Simulation summary

- KAu4Sn2 (I-4c2), r2SCAN structure: HSE06 + Boltzmann transport with a constant mean free path (remark: not checked against measurements) three-axis average of the transverse orbital MR at a field-mean free path product of 100 T nm 5.0 %, three-axis average of the transverse orbital MR at a field-mean free path product of 1000 T nm 86 %, longitudinal orbital MR (three-axis average, field × mean free path = 100 T nm) 1.7 %, longitudinal orbital MR (three-axis average, field × mean free path = 1000 T nm) 24 %
- In-Ga-Zn oxide (amorphous, 3:2:1 metal atomic ratio), O atom (neighbours Ga at 1.83 Å (which has 4 O), In at 2.12 Å (4 O), In at 2.18 Å (6 O); 4.22 Å from the defect) at an O vacancy holding one H (charge 0; as H on metal; the missing O was bonded to 1 In, 1 Ga and 1 Zn; nearest metals Zn at 1.9 Å, Ga at 1.9 Å, In at 2.2 Å, Ga at 3.3 Å and Ga at 3.8 Å): HSE06 on r²SCAN geometries (remark: not checked against measurements; a learned potential made the glass; this form is never the stable one in HSE06) isotropic ¹⁷O hyperfine constant a_iso -84.0 MHz, smallest-magnitude principal value of the ¹⁷O hyperfine tensor -69.0 MHz, oxygen-17 principal hyperfine parameter A of intermediate magnitude -69.0 MHz, ¹⁷O hyperfine principal value (largest in magnitude) -114 MHz
- cubic elemental silicon (Fd-3m), lead replacing silicon at the Shockley partial of 30° character, Burgers vector 1/6⟨112⟩, line along ⟨110⟩, glide plane (111), core structure: glide set, with its core atoms paired along the line, one defect per 15.4 Å of line: HSE06 on r²SCAN geometries (remark: the same calculation in r2SCAN missed its lab check) binding energy to the dislocation (positive = attractive) at a Fermi level 0.16 eV above the VBM 0.41 eV, binding energy to the dislocation (positive = attractive) at a Fermi level 1.11 eV above the VBM 0.41 eV
- low-cristobalite SiO2 (101) facet terminated by single silanols at 4.9/nm², Cl atom (in Cl2HHfO; bonded to Hf; one of 2 alike) of the adsorbed product of the step O-HfCl3* + H2O → O-HfCl2(OH)* + HCl (earlier: HfCl4 binds at O-H and loses Cl as HCl), adsorption density 0.61 nm⁻²: HSE06 ΔSCF on r²SCAN+rVV10 geometries (remark: its lab check passed, but had no case like this; the product may have lower forms) BE(Cl 2p3/2) relative to E_vac of the surface prior to adsorption (single-line experimental calibration) 204.95 eV
- aqueous-phase acidic Si–F hydrolysis with H3O⁺ in a Si(SiH3)3–F cluster representing silicon after halogen etching, extra explicit H2O: 3, etchant: 1 mol/L, pathway: direct, no adduct: B3LYP-D4/C-PCM (remark: this method missed its lab check; a structure keeps a stray imaginary mode; rough, as its top isn't a saddle; probably too high, as the hydronium must stay beside the bond) rise in G at 25 °C evaluated between the same two points as the ωB97M-V barrier 95.0 kJ mol⁻¹
- amorphous HfO2 with 6.7 OH/nm², reaction Ru(tmm)(CO)3 → Ru(tmm)(CO)2* + CO (Ru(tmm)(CO)3 = tricarbonyl(trimethylenemethane)ruthenium) at a full inhibitor layer of ethanol (bound by EtOH + OH* → C2H5O* + H2O; 5.9 per nm²), less one molecule per cell,, lateral cell area 1.19 nm², under 10 Pa of gas: transition-state theory on r²SCAN+rVV10 (remark: not checked against measurements; one patch of a glass that a learned potential made; with estimated vibrations) log10 k_des (k_des in s⁻¹) for the gaseous product at 250 °C 9.6, decadic logarithm of the reaction probability per incident molecule at 250 °C -22.5
- tetragonal Pd2Si2Y (I4/mmm): r²SCAN + SOC (remark: not checked against measurements) squared Drude plasma frequency (ħω_p)² along a 21.9 eV², cc component of the squared intraband plasma frequency, (ħω_p,cc)² 47.5 eV²
- solid Ba(C11H21N2)2 (C11H21N2 has SMILES CC(=CC(C)=NC(C)C)[N-]C(C)C), molecular crystal, SG C2/c, 2 f.u./primitive cell, hypothetical packing modeled on the Sr analog: rev-vdW-DF2 average Ba-N bond distance 2.661 Å, average Ba-C bond distance 3.197 Å, intermolecular d_min(H···H) 2.14 Å, intermolecular d_min(C···C) 3.44 Å, shortest intermolecular carbon–hydrogen contact distance 2.92 Å
- oxygen vacancy, amorphous InGaZnO4, 3 K/ps cooling, 168-atom supercell, sample 3: HSE06 (relaxed in HSE06) + transition-state theory with r²SCAN prefactors (remark: a learned potential made the glass; not checked against measurements) lg(D / cm² s⁻¹) at 100 °C for q = +2 -18.8, lg(D / cm² s⁻¹) at 200 °C for q = +2 -15.0, lg(D / cm² s⁻¹) at 300 °C for q = +2 -12.6, lg(D / cm² s⁻¹) at 400 °C for q = +2 -11.0
- oxidation of the Ge–Si bond in the SiGe cluster model GeF3-SiH3 by H2O2 in aqueous solution, with 3 extra water molecules treated explicitly, 1 mol L⁻¹ etchant, oxidation via a multistep mechanism: B3LYP-D4/C-PCM (remark: this method missed its lab check; another path, with a much lower barrier, may be taken instead; ωB97M-V's barriers for Ge and SiGe are far above those from measured etch rates) rise in G at 25 °C evaluated between the same two points as the ωB97M-V barrier 45.6 kJ mol⁻¹
- an interstitial N2 molecule in amorphous In-Ga-Zn oxide (In:Ga:Zn = 1:2:1), at a site beside a void where it rests at charge 0 as an N2 molecule, with N bonded to Zn at 2.36 Å, and N bonded to no metal, Fermi level at the conduction band minimum, against N2 gas: DFT-HSE06 (remark: a learned potential made the glass; not checked against measurements; without dispersion; one site in one model; includes a lasting rearrangement of the glass) formation energy in charge state 0 1.39 eV
- clean W(110), reaction HfCl4 → HfCl3* + Cl* at a full inhibitor layer of 2,2,6,6-tetramethyl-3,5-heptanedione (enol) (bound by Hthd → C11H19O2* + ½ H2; 1.3 per nm²), lateral cell area 1.48 nm², under 10 Pa of gas: transition-state theory on r²SCAN+rVV10 (remark: not checked against measurements; from a constrained structure, not a true saddle; the top may be a constrained point on the way into the layer; with estimated vibrations) log10 of the net rate per site in s⁻¹ at 150 °C, ignoring competing reactions -3.6, log10 of the net rate per site in s⁻¹ at 250 °C, ignoring competing reactions -3.1, log10 of the net rate per site in s⁻¹ at 350 °C, ignoring competing reactions -2.9
- gas-phase dissociative ionization e⁻ + Ga(NHMe) → Ga + NHMe⁺ (rearranged) + 2 e⁻: CCSD(T)//ωB97X-D3(BJ) (remark: not checked against measurements) 0 K thermochemical threshold energy 9.35 eV
- clean (110) surface of RuAl, C atom (bonded to O and Co) of intact adsorbed Co(CO)3(NO), adsorption density 1.00 nm⁻²: PBEsol ΔSCF on r²SCAN+rVV10 geometries (remark: not checked against measurements; at best metastable, as a reacted form is lower) XPS chemical shift of C 1s vs. C bonded to O and Co in the free Co(CO)3(NO) molecule, corrected by adding the adsorbate-free surface's work function -3.16 eV
- the gas-phase reaction IrCp(CO)(CNMe) → IrCp(CNMe) + CO, CNMe: methyl isocyanide: a collision-limit estimate on ωB97M-V//PBE0-D3(BJ) (remark: not checked against measurements; a ground state's spin is unsure) log10 of the upper limit to the high-pressure-limit rate constant (s⁻¹) at 200 °C -10.9, log10 of the upper limit to the high-pressure-limit rate constant (s⁻¹) at 300 °C -5.6, log10 of the upper limit to the high-pressure-limit rate constant (s⁻¹) at 400 °C -2.0
- clean Si0.5Ge0.5(001)-2×1, strained to the lattice of Si (−2.0%), reaction SiH2Cl2(g) → SiHCl2* + H* (dissociative adsorption) at the two atoms of one dimer (bare Si and bare Si), 2.36 nm² cell: r²SCAN+rVV10 (remark: not checked against measurements; one random arrangement of the alloy) E_ads before reaction (negative = bound) -0.47 eV, energy of reaction, from isolated reactants to product -2.32 eV